DFT results

compound	system	method	remark	migration energy at +1% strain under uniaxial stress along [100], most favorable orientation [eV]
rhombohedral perovskite LAO	S–vacancy pair moving on the O sublattice, path: the lowest for long-range travel, charge +2	r2SCAN meta-GGA	rough, as the host's stress is far from linear; a rival form or path lies close; an unconfirmed saddle; it may have changed its form; not checked against measurements	1.226